Task: estimate the CCSD(T)//ωB97X-D3(BJ) result for e + IrF(CO)₃ → F + Ir(CO)₃+ + 2e (dissociative ionization, gas phase) (remark: not checked against measurements).
Answer: thermodynamic threshold (T = 0 K) 12.33 eV

Q: What does r2SCAN give for a Co interstitial (Coᵢ) in B-niobium(V) oxide (#15) (remark: a lower state may be missing)?
A: The number of unpaired electrons (q = +7) is 2, the number of unpaired electrons (q = +5) is 2, the number of unpaired electrons (q = +4) is 1, the number of unpaired electrons (q = +3) is 0.0, the number of unpaired electrons (q = +2) is 3 and the number of unpaired electrons (q = +1) is 2.

Task: estimate the HSE06 result for N on O's site next to Zn on In's site in bixbyite In2O3 (Ia-3) (charge +1, spin 1/2, on the In site with 6 O at a mean 2.19 Å, about C1 symmetry, nucleus: In with 5 O at 2.16 to 2.20 Å and 1 N at 2.27 Å, 2.27 Å from the atom with the most spin) (remark: the isotropic part lacks core polarization).
Answer: A_iso(¹¹⁵In) -109 MHz and ¹¹⁵In anisotropic HF coupling A_aniso (A∥ = A_iso + 2A_aniso) 3.81 MHz

Task: estimate the r²SCAN ΔSCF on r²SCAN+rVV10 geometries result for a Cl atom (in Cl2Si; bonded to Si; one of 2 alike) of the adsorbed product of the step O-H* + O-SiCl3* → (O)2SiCl2* + HCl (earlier: SiCl4 binds at O-H and loses Cl as HCl) on amorphous InGaZnO₄ surface at a coverage of 6.9 OH per nm² (surface concentration Γ = 0.86 nm⁻²) (remark: its lab check passed, but had no case like this; one small patch, and a learned potential made the glass; the surface is metastable, as it has a lower form; the product may have lower forms).
Answer: Cl 2p3/2 core-level binding energy (CLBE, from the surface's pre-adsorption vacuum level, aligned to one measured peak) 204.84 eV

Task: estimate the RPBE//rev-vdW-DF2 result for the reaction Ru(dmpd)2* → Ru(dmpd)* + dmpd* on Ru(0001) precovered with 0.6 dmpd per nm² (1.59 nm² cell, dmpd: 2,4-dimethylpentadienyl) (remark: the path may rise further; only an estimate, as no saddle converged; the reactant is unbound in this method, so this means little).
Answer: transition-state energy relative to the adsorbed reactant 1.19 eV

Q: What does r2SCAN give for Co diffusion by exchange with a vacancy in copper dialuminide (#140) (initial configuration Co on Al site plus V(Al), ground-state pair has Co shifted to the Cu site)?
A: The Bader charge on Co at the saddle point is -0.78 e, the magnetic moment of Co at the transition state is 1.62 Bohr magnetons, the saddle-point relaxation volume is -12.2 Å^3, the shortest Co-Cu interatomic distance at the saddle point is 2.40 Å and the shortest Co-Al interatomic distance at the saddle point is 2.42 Å.

Q: What does r2SCAN give for a Zn atom (bonded to 5 O at 1.99 to 2.15 Å) in a-InZnO (In:Zn = 5:1) (defect-free, melt-quenched sample 3) (remark: such values missed their lab check; a learned potential made the glass)?
A: The ⁶⁷Zn quadrupole coupling constant (C_Q) is -11.2 MHz and the asymmetry parameter of the nuclear quadrupole interaction is 0.66.

Q: What does DD-RSH-CAM give for a B interstitial (Bᵢ) in ordered AlSb₀.₅As₀.₅ (#115) (ordered alloy) (remark: a lower state may be missing; this method missed its lab check on levels)?
A: The zero-phonon line energy E_ZPL for capture of an electron by the defect with charge +1 is 0.78 eV.

Q: What does BEEF-vdW on rev-vdW-DF2 geometries give for an ordered monolayer of the carboxylic acid C7HF5O2 (R-COOH → RCOO* + ½ H2, R = pentafluorophenyl) on adsorbate-free TiN(100) (packing density 3.2 molecules/nm², 2 per supercell) (remark: this kind of calculation missed its lab check; such changes were mostly too negative)?
A: The work function change upon coating is 1.43 eV.

Q: What does PBEsol on HSE06 geometries give for a pair made of La replacing Hf and Y replacing Hf (La_Hf–Y_Hf) in zircon-type hafnium silicate (charge 0, spin 1, about C1 symmetry, nucleus: O with 1 Si at 1.60 Å, 1 Y at 2.29 Å and 1 La at 2.38 Å, 5.39 Å from the atom with the most spin) (remark: the defect's images may have set the spin's place)?
A: The ¹⁷O A_iso is -4.30 MHz, the ¹⁷O dipolar hyperfine coupling T (A∥ = a_iso + 2T) is -21.4 MHz, the electric quadrupole interaction constant eQV_zz/h of O-17 is -4.02 MHz and the site spin magnetisation (Voronoi-cell integration) is 0.268 electrons.

Task: estimate the r²SCAN+rVV10 result for Si,Ti-codoped polar orthorhombic HfO₂ (Pca2₁) with 6.25% Si and 6.25% Ti on the cation sites (zero pressure, single Hf₂₈Si₂Ti₂O₆₄ SQS realization, uniform (no nucleation or domain walls) switching through the tetragonal phase) (remark: the polar phase is strongly distorted; the tetragonal structure is distorted).
Answer: average anion displacement relative to the cations 0.366 Å and average dynamical charge per anion along the switching path -1.90 e

Q: What does HSE06//r²SCAN+rVV10 give for initially bare Si(100), with buckled dimers (p(2×2)), after adsorbing 5.1 I per nm² (1.18 nm² cell) (remark: r2SCAN+rVV10 missed its lab check on level shifts)?
A: The ΔV_vac relative to the unmodified surface, referenced to the bulk-like potential in the slab interior is 0.20 eV.

Q: What does r²SCAN+rVV10 give for the band of the C-C stretch of CH bonded to two C and Co (mixed with the bend of CH bonded to two C and Co; the higher in wavenumber of 2 such; 2 modes per cell) at the reacting site after the step CoCp(CO)2 → Co(C5H5)(CO)* + CO* on bare (111)-oriented Ir (cell area 1.0 nm²) (remark: the product may have lower forms)?
A: The average bond length for the stretching mode is 1.425 Å, the longitudinal Cartesian force constant between the bonded atoms is 27.9 eV/Å² and the weight of the assigned motion in the band is 78 %.

Q: What does r2SCAN give for a-GaSnZnO_x (Ga:Sn:Zn = 1:2:4) (remark: a learned potential made the glass; not checked against measurements)?
A: The 2-fold coordinated O fraction is 1 %, the 3-fold coordinated O fraction is 52 %, the 4-fold coordinated O fraction is 47 % and the 5-fold coordinated O fraction is 0 %.

Task: estimate the r2SCAN result for F at the coincidence interface of Cu(111) with N-terminated WC-type TaN(0001) (substituting on the most open Cu site, one solute atom per 0.66 nm², matched at 4:3 surface cells, rotated by 30°, TaN strained by -0.6% and -0.6%) (remark: not checked against measurements; an idealized interface, with no sites tried inside the TaN).
Answer: solute segregation energy, referenced to a substitutional site in bulk Cu (negative values favour segregation) 0.12 eV

Q: What does r²SCAN on HSE06 geometries give for Os replacing Hf (Os_Hf) in monoclinic hafnia (#14) (charge -1, spin 1/2, about C1 symmetry, nucleus: Hf with 7 O at 2.05 to 2.23 Å, 3.16 Å from the atom with the most spin)?
A: The site spin magnetisation (Voronoi-cell integration) is 0.000 electrons.

Q: What does r²SCAN on r²SCAN+rVV10 geometries give for one H2 molecule in ZnSnO₃ in non-crystalline form (energetically preferred site in one glass model, centered 2.29 Å from the nearest atom of the unperturbed network, closest approach H–O at 2.16 Å) (remark: not checked against measurements; a learned potential made the glass; for the intact gas, which may also react with the glass; a lower site may be missing)?
A: The E_sol (vs. free gas, < 0 if bound) is 0.50 eV.

Task: estimate the r2SCAN result for indium phosphide (100) (#216) (P termination, P site 1.95 Å deeper than the outermost atom, 20.7 Å slab with In-terminated back face, cleaved at a 1.48 Å interplanar gap, geometry optimized with 1×1 periodicity) (remark: the clean faces are a reconstruction, which may need heat to form; may depend on the slab's thickness).
Answer: outward displacement from the ideal bulk position 0.05 Å, displacement parallel to the surface from the ideal bulk site 0.52 Å, net Bader charge -0.70 e, nearest-neighbor P-P distance 2.213 Å and on-site magnetic moment m 0.00 Bohr magnetons

Task: estimate the r2SCAN result for a Zn atom (bonded to 4 O at 1.98 to 2.03 Å) in a-InZnO (In:Zn = 1:5) (defect-free, melt-quenched sample 5) (remark: such values missed their lab check; a learned potential made the glass).
Answer: ⁶⁷Zn quadrupole coupling constant (C_Q) 21.4 MHz and asymmetry parameter of the nuclear quadrupole interaction 0.57

Q: What does rev-vdW-DF2 give for the band of the antisymmetric N-C stretch of CH3 bonded to N (mixed with the rock of CH3 bonded to N; the lower in wavenumber of 2 such; one mode per cell) at the reacting site after the step O-HfCl3* + Me2NNH2 → O-HfCl2(NHNMe2)* + HCl (earlier: HfCl4 binds at O-H and loses Cl as HCl) on hydroxylated α-cristobalite SiO₂(101) (single silanols, 4.9 OH/nm²) (cell area 1.6 nm²) (remark: the product may have lower forms)?
A: The average bond length for the stretching mode is 1.475 Å.

Task: estimate the r2SCAN result for a pair made of Sn replacing Ga and Zn replacing Ga (Sn_Ga–Zn_Ga) in β-gallium(III) oxide (#12) (0 charge state, on the gallium site with 6 oxygen neighbors between 1.94 and 2.07 Å) (remark: such values missed their lab check, which had only other elements).
Answer: defect-induced change in the 2p binding energy of one gallium atom 2.8 Å from the center of the defect (initial-state model, relative to the perfect crystal) 0.00 eV, defect-induced change in the 2p binding energy of one gallium atom 4.0 Å from the center of the defect (initial-state model, relative to the perfect crystal) -0.17 eV, defect-induced change in the 2p binding energy of one gallium atom 4.5 Å from the center of the defect (initial-state model, relative to the perfect crystal) -0.26 eV and defect-induced change in the 2p binding energy of one gallium atom 4.7 Å from the center of the defect (initial-state model, relative to the perfect crystal) 0.19 eV

Task: estimate the PBEsol ΔSCF on r²SCAN geometries result for a Hf atom (bonded to 6 O at 2.01 to 2.23 Å and 1 Pt at 3.43 Å; 2.2 Å from the defect's centre; 2.6 Å into the monoclinic HfO2(010) from the electrode's outer plane) at an O vacancy (4.1 Å into the monoclinic HfO2(010) from the electrode's outer plane) in a stack of monoclinic HfO2(010) between Pt(111) electrodes (remark: atoms' shifts narrowly missed their lab check; one small model of the interface; atoms move off their sites; the defect has rebonded away from its first site; the oxide's binding energies are probably too high).
Answer: E_B^F(Hf 4f, solid) − E_B^V(Hf 4f, HfF₄ gas) -9.06 eV

Task: estimate the CCSD(T)//ωB97X-D3(BJ) result for gaseous CoCp(N2) (name: (cyclopentadienyl)(dinitrogen)cobalt) (remark: not checked against measurements; not a one-electron transition, so may not be a spectrum's first strong band).
Answer: anion vertical electron detachment energy (VEDE) 0.89 eV

Task: estimate the HSE06 result for an Al vacancy near the interface of SiO2 on the polar faces of Al0.25Ga0.75N (3.9 Å into the Al0.25Ga0.75N from interface 2, the N face, (000-1), of Al0.25Ga0.75N against SiO2, at a site bonded to 4 N) (remark: one site in one model; the defect moves or rebonds away from this site; not converged with the cell's size; this method missed its lab check).
Answer: effective correlation energy U (negative for negative-U behavior), charge state +3 1.20 eV

Q: What does HSE06 give for N on O's site next to interstitial H in cubic Y2O3 (Ia-3) (charge +1, spin 1/2, about C1 symmetry, nucleus: O with 4 Y at 2.25 to 2.34 Å, 3.02 Å from the atom with the most spin) (remark: this charge is never the stable one)?
A: The oxygen-17 hyperfine interaction tensor eigenvalue closest to zero is 0.40 MHz, the intermediate-magnitude principal value of the ¹⁷O hyperfine tensor is 0.49 MHz, the ¹⁷O principal hyperfine coupling constant (largest in magnitude) is -8.15 MHz and the core spin-polarisation contribution to A_iso(¹⁷O) is 2.22 MHz.

Q: What does transition-state theory on RPBE//r²SCAN+rVV10 give for the etch step PF3(g) → F (on 1 Ge) + PF2 (on 1 Ge) (PF3 breaking its P-F bond) on bare Ge(111), with adatoms and rest atoms (2×2) (1.66 nm² surface cell) (remark: not checked against measurements; a lower path may exist)?
A: The common logarithm of the rate in s⁻¹ per empty site for crossing the barrier from the gas at 1 Torr and 25 °C is -21.3, the common logarithm of the rate in s⁻¹ per empty site for crossing the barrier from the gas at 1 Torr and 250 °C is -11.7 and the common logarithm of the rate in s⁻¹ per empty site for crossing the barrier from the gas at 1 Torr and 600 °C is -6.4.

Q: What does r2SCAN give for zinc in place of an titanium atom in amorphous Ti₄₂Si₈N₅₀ (averaged over sites) (remark: not checked against measurements; a learned potential made the glass; sites were chosen for an easy hop of the host's atom)?
A: The binding energy with an adjacent titanium vacancy, positive when binding is favorable is 0.21 eV and the migration barrier into a neighboring Ti vacancy is 0.31 eV.

Task: estimate the rev-vdW-DF2 result for solid Cr(C11H12O)(CO)3 (C11H12O has SMILES C=C(C)C1Cc2ccccc2O1) (molecular crystal, P43212, Z = 8 (primitive cell)) (remark: this method missed its lab check on differences between like compounds; this functional's sublimation energies depend on the pseudopotentials).
Answer: electronic sublimation energy (no vibrational corrections) 123.9 kJ/mol, enthalpy of sublimation at 298 K, estimated as the static sublimation energy minus 2RT 118.9 kJ/mol, ΔE (crystal → unrelaxed gas-phase molecules) 128.4 kJ/mol and ΔE_intra (crystal conformation → relaxed gas-phase conformation) -4.6 kJ/mol

Q: What does r²SCAN molecular dynamics give for one impact of a neutral 50 eV Ar atom on amorphous Al₂O₃ bearing F, in a rearranged configuration (incidence angle 0° from the normal, aiming point displaced 0.1 Å from the centre of the widest gap between the outermost atoms, closest approach of the incident line 0.39 Å to Al 1.4 Å down and 1.55 Å to O 0.9 Å down from the top, substrate temperature 0 K, depths taken below the uppermost host atom, with negative values above it) (remark: the slab is thin for this impact; one trajectory, not a mean; a learned potential made the glass)?
A: The depth of the incident particle at 0.8 fs is -2.49 Å, the depth of the incident particle at 5 fs is -1.84 Å, the depth of the incident particle at 9.2 fs is -1.19 Å, the depth of the incident particle at 13.4 fs is -0.55 Å, the depth of the incident particle at 18.6 fs is 0.14 Å and the depth of the incident particle at 19.6 fs is 0.23 Å.

Task: estimate the HSE06 result for a pair made of B replacing Al and C replacing N (B_Al–C_N) in aluminum nitride (charge +2, spin 1/2, about Cs symmetry, nucleus: N with 1 C at 1.53 Å and 3 Al at 1.88 to 2.02 Å, 1.53 Å from the atom with the most spin).
Answer: isotropic part of the nitrogen-14 hyperfine tensor 0.02 MHz, dipolar hyperfine coupling T of ¹⁴N (A∥ = A_iso + 2T) 4.35 MHz, ¹⁴N NQCC 3.57 MHz, nuclear quadrupole coupling asymmetry η 0.27, site spin magnetisation (Voronoi-cell integration) 0.075 electrons and s-projected spin magnetization within the atom's PAW sphere 0.001 electrons

Task: estimate the rev-vdW-DF2 result for the reaction Rh(acac)(cod)* → Rh(acac)* + cod* on Rh(111) precovered with 23.5 B per nm² (1.57 nm² cell, acac: acetylacetonate, cod: 1,5-cyclooctadiene) (remark: this method missed its lab check on clean surfaces' barriers; the surface itself rearranges; an adsorbed state may be short-lived; the layer has a lower arrangement that the search missed; the barrier may be far too high, as the path may not begin at the reactant's lowest pose; the layer rearranges into a higher form than its reference, and a lower one may exist; the search may have missed a lower arrangement of the layer; the path may rise further; only an estimate, as no saddle converged).
Answer: transition-state energy relative to the adsorbed reactant 0.67 eV

Task: estimate the rev-vdW-DF2 result for SiH₃SiH₂SiH₂ on Si-terminated TaSi₂(101̄2) with a preadsorbed CH₃O density of 7.9 × 10¹⁴ cm⁻² (surface cell area 1.53 nm²) (remark: the surface itself rearranges; the layer rearranges into a lower form than its reference; the layer has a lower arrangement that the search missed; the search may have missed a lower arrangement of the layer; may include a further rebuilding of the surface).
Answer: Bader net charge Q_ads -0.25 e, ΔΦ_ads 0.53 eV and wavenumber of the stiffest harmonic adsorbate mode 2141 cm⁻¹